We ran HSE06-D3(BJ)//r2SCAN+rVV10 with a CCSD(T) cluster correction on the reaction O-H* + SiMe(OMe)3 → O-SiMe(OMe)2* + MeOH (first ligand exchange) on OH-covered a-SiO2 with 4.1 OH sites per nm² (periodic cell with a 1.45 nm² cross section) (remark: r2SCAN+rVV10 missed its lab check on barriers; one patch of a glass that a learned potential made) and found that its activation barrier (from the adsorbed state) is 1.43 eV, its transition-state energy (relative to the separated reactants) is 0.10 eV, its reverse barrier (from the adsorbed products) is 1.37 eV and its overall barrier (largest rise from any state to a later one, desorption included) is 1.43 eV. We ran PBE0-D3(BJ) on r2SCAN+rVV10 geometries on the reaction Si-N + HF → Si-F + H-N of one molecule with one Si-N bond in a-SiBCN (8 at.% H, Si28B24N54C8H10 supercell) (at the bond with the lowest-energy activated complex found) (remark: barely checked against measurements; the glass is a bond-switching model; this glass's gap and easiest reactions may be those of defects; probably about 0.2 eV too low, to judge by coupled cluster on molecules; the molecule may have easier ways to react; the attacked bond doesn't fully break) and found that its activation barrier (from the molecule's lowest state beside the bond) is 0.21 eV. When the reaction C3H7Si* → C3H7* + Si* at a full inhibitor layer of trichloro(propyl)silane (bound by Si(nPr)Cl3 → SiC3H7* + 3 Cl*; 1.3 per nm²) on clean (110) surface of tungsten (lateral cell area: 1.48 nm²) is calculated with RPBE//r2SCAN+rVV10 (remark: r2SCAN+rVV10 missed its lab check on layers' densities and losses), the activation barrier is 1.91 eV. We ran HSE06-D3(BJ)//r2SCAN+rVV10 on the etch step (*O)SiF3 + HF(g) → *OH + SiF4(g) (HF breaking the last Si-O back bond; once the site has reacted with 2 HF; the site also has a dative bond to *NH2) on amorphous Si2N2O with 1.7 NH2, 3.4 OH and 3.4 NH per nm² (at the Si that starts bonded to F at 1.64, F at 1.64, F at 1.67, N at 1.75 and O at 1.77 Å, whose 1.77 Å bond breaks, 1.18 nm² cell) (remark: r2SCAN+rVV10 missed its lab check on barriers; a higher saddle may lie on the way; its edge-sharing tetrahedra may be unusually reactive; one patch of a glass that a learned potential made; one site of one small amorphous model; the reference surface relaxed to a lower form; the saddle covers only a later part of the step; the surface is metastable, as it has a lower form) and found that its activation barrier (from the adsorbed state) is 1.88 eV and its transition-state energy (relative to the separated reactants) is 1.21 eV.